Simulation summary

When a C atom (in a molecule with no bond to the surface; bonded to 3 H and C) of intact adsorbed acetic acid on α-cristobalite SiO2(101) with 4.9 single silanols per nm² (coverage 0.61 per nm²) is calculated with r2SCAN ΔSCF on r2SCAN+rVV10 geometries (remark: not checked against measurements), the C 1s CLS vs. the C site with 3 H and one C as bonded neighbors in gas-phase AcOH is -0.12 eV, the initial-state C 1s binding energy shift with respect to C bound to 3 H and another C in gaseous AcOH is 0.55 eV and the C 1s final-state shift vs. C with 3 H and one C as nearest neighbors in AcOH vapor is -0.67 eV.